Simulation summary

1. Co2Ni4N (Cmmm): DFT-r2SCAN enthalpy of formation 0.09 eV atom⁻¹
2. monoclinic Na2BaMgI6 (P2_1, no. 4): DFT-r2SCAN enthalpy of formation -1.56 eV atom⁻¹
3. Ba3ScRhBi4 (Cm): DFT-r2SCAN enthalpy of formation -0.94 eV atom⁻¹
4. monoclinic In2WO5 (P2_1/c, no. 14): DFT-r2SCAN enthalpy of formation -1.91 eV atom⁻¹
5. NbOF (Pnma): DFT-r2SCAN enthalpy of formation -2.58 eV atom⁻¹
6. orthorhombic ordered Cu2Te0.5Se2.5 (Pmmn, no. 59): DFT-r2SCAN enthalpy of formation -0.07 eV atom⁻¹
7. orthorhombic MgSiO3 (magnesium metasilicate) (Pbcn, no. 60): DFT-r2SCAN enthalpy of formation -3.06 eV atom⁻¹ [measured: formation enthalpy = -3086.2 kJ/mol for Mg2Si2O6 (protoenstatite, 298 K)]
8. cubic Ca4TiAs4 (P-43n, no. 218): DFT-r2SCAN enthalpy of formation -1.32 eV atom⁻¹